DFT results

The (100) facet of P₄Se₅ in Pna2₁, orthorhombic was studied in r2SCAN+D4, where its surface energy equals 0.15 J/m2. Within TASK, InS₃Si in I4/m, tetragonal is found to have a theoretical excess of the least direct gap over the band gap in TASK of 0.19 eV. The (103) surface of Sc4AuCd3 in P4/mmm was studied in DFT (r2SCAN), where its surface energy equals 1.31 J/m2. Within DFT (r2SCAN), the (010) facet of SiTaTi in Fddd, orthorhombic is found to have a work function of 3.91 eV. Within r2SCANh, AsBeNaO₄ in I4̄, tetragonal is found to have a theoretical band gap of 6.29 eV. Rh₂Te₃ in R3̄c, rhombohedral was studied in derived from VASP (r2SCAN) and from the RPA on formation and cohesion (on r2SCAN's orbitals), where its disagreement between the RPA's formation energy and the functional's equals 0.037 eV per atom. Ca₃Li₄N₆Si₂ in C2/m, monoclinic was studied in diffusion Monte Carlo on cohesion (with LDA's fixed nodes, against r2SCAN), where its correction by diffusion Monte Carlo to the cohesive energy equals -0.01 eV per atom. Within DFT (r2SCAN), GeMnRh in Ima2, orthorhombic is found to have an energy of formation of -0.53 eV/atom. Within PET-MAD, by classical dynamics, Zn5SeS4 in I-4m2 (temperature: 1200) is found to have a mean linear thermal expansion from 300 K to 1200 K in dynamics under a universal potential of 10.4 10⁻⁶/K. MoCoAs in Pnma was studied in DFT (r2SCAN), where its volume equals 13.3 Å³/atom. GeSi₂Sr₂Zn in P6₃/mmc, hexagonal was studied in DFT (r2SCAN), where its volume equals 23.8 Å³/atom. CaMgPd in Pnma, orthorhombic was studied in r2SCAN+rVV10, where its volume equals 22.1 Å³/atom. bunsenite (NiO) (start: r²SCAN) was studied in spin-polarised G₀W₀@r2SCAN, where its margin from the conduction edge up to the lowest empty d level by G0W0 from r2SCAN equals 0.23 eV. K3Ga2As2 in Immm was studied in DFT (r2SCAN), where its net moment equals 0.00 μB/atom. AsPSnZn in Cc, monoclinic (light: 520, lifetime: 1, gap: HSE06, bands: semilocal) was studied in AMSET (on r2SCAN's bands), where its mobility of electrons in the cell equals 5313.5 cm²/(V s) and its mobility of holes in the cell equals 342.5 cm²/(V s). Within r2SCAN+rVV10, PtRb₂Te₂ in Immm, orthorhombic is found to have a net moment of 0.00 μB/atom.